Calculated properties

Task: estimate the SCAN result for ordered Sn0.5Ge0.5Sb2Te4 (P2/m) (remark: doubtful: it includes the strain energy of another functional's geometry).
Answer: formation energy referenced to the R-3m phases of GeSb2Te4 and SnSb2Te4 -1.752 meV/atom